Simulation summary

[r2SCAN] ZrHfN₂ (space group P-6m2), P-6m2 configuration, 25% heteroatomic pairs (remark: doubtful: it includes the strain energy of another functional's geometry): ΔHf = -1.96 eV/atom
[rSCAN] Al4SeS3 (space group P3m1) (remark: doubtful: it includes the strain energy of another functional's geometry): ΔHf = -0.99 eV/atom
[PBEsol] RuSi₂ (space group Fm-3m) (remark: without LO-TO splitting): highest Γ-point phonon frequency = 268 cm-1
[PBE] SnSiO₄ (space group P2₁), (001) biaxial strain, ε∥ = +3%, ε⊥ = 0 (remark: doubtful): hole effective mass (harmonic mean over directions) = 3.972 m_0